the reaction acac* + NH3* → Hacac* + NH2* on Ru(10-11) (Hacac: acetylacetone (enol), acac: acetylacetonate) was studied in rev-vdW-DF2 (remark: this method missed its lab check), where its E_act vs. separately adsorbed reactants equals 1.20 eV.
the elementary step cyclo[CH2CHCHCHCH2CHCHCH]* + O* -> cyclo[CCHCH2CHCHCHCH2CH]* + OH* on the Rh(111) surface was studied in RPBE//rev-vdW-DF2, where its E_act vs. separately adsorbed reactants equals 1.63 eV.
Within r2SCAN+rVV10//rev-vdW-DF2, the CH3CO* + O* → CH2CO* + OH* step on the (110) surface of Mo (remark: the same calculation in rev-vdW-DF2 missed its lab check) is found to have an E_act vs. separately adsorbed reactants of 1.44 eV.
Within optB88-vdW//rev-vdW-DF2, the reaction Cu(acac)* + H* → Cu* + Hacac* on Cu(111) (Hacac: acetylacetone (enol), acac: acetylacetonate) (remark: the same calculation in rev-vdW-DF2 missed its lab check; the saddle is only one stage's, and another may be higher; DFT didn't follow the whole path) is found to have an E_act vs. separately adsorbed reactants of 0.92 eV.
the Ir(C2H5)Cl2* + H* → IrCl2* + C2H6* step on the (111) surface of Ir was studied in RPBE//rev-vdW-DF2, where its E_act vs. separately adsorbed reactants equals 0.57 eV.